Computed values

Within r2SCAN meta-GGA, an In$_\text{Cd}$ center in Rb$_2$CdZnF$_6$ [Fm-3m, #225] (1 of 4 replaced) is found to have a length of lattice vector a of 8.555 Å, a mean dopant–neighbour distance over the 6 closest atoms of 2.249 Å and a relative change in volume per atom of 1.052 %.